formula & symmetry & case & theory & remark & result & expt. \\
\hline
W2SeTe3 & - & freestanding sheet & r2SCAN & doubtful & VBM depth below vacuum 4.8 eV & - \\
HfTiC2 & R-3m & - & r2SCAN & - & volume per atom 11 Å³/atom & - \\
CuGaS2 & R-3m & +3% equibiaxial strain in (0001) & r2SCAN & - & unit-cell parameter a 3.633 angstrom; length of lattice vector c 17.00 angstrom; calculated density 5.060 g/cm3; avg. NN distance r_NN 2.528 angstrom; smallest first-neighbour distance of gallium 2.525 angstrom; longest Ga bond length in the first coordination shell 2.525 angstrom & unstrained CuGaS2 (chalcopyrite, I-42d): density 4.35 g/cm³ \\
YCu4Al8 & I4/mmm & -1.5% equibiaxial strain in (001) & PBEsol & - & volume per atom 15 Å³/atom & - \\
SnSi3C2Ge2 & Cm & +0.5% equibiaxial strain in (001) & PBE & - & DOS within ~0.2 eV of E_F 0.073 states/eV per atom; strain energy 0.422 meV atom⁻¹; average in-plane stress (tensile positive) 0.860 GPa & - \\
Al2SeS & P-6m2 & - & PBE+D3(BJ) & doubtful & volume per atom 23 Å³/atom & - \\
YPb2PS6 & Fm-3m & - & PET-MAD-S 1.6 (machine-learned potential) & - & E_form -0.6 eV atom⁻¹ & - \\
As2SiMoO8 & Pm & - & WC & - & average electron effective mass 1.70 m0 & - \\
WTiSe4 & - & sheet & PBE & - & DOS within ~0.2 eV of E_F 0.494 states/eV per atom & - \\
wurtzite SiGe & - & +3.6% equibiaxial strain in (0001) & GFN1-xTB (tight binding) & - & min. optical phonon freq. at Γ (imag. as negative) 64.59 1/cm & - \\
FeTeSe & Pmn21 & -1.5% axial strain in the [010] direction & PET-OMat-S (machine-learned potential) & - & volume per atom 19 Å³/atom & - \\
Sb2Te2ClI & P3m1 & - & optB88-vdW & - & volume per atom 35 Å³/atom & - \\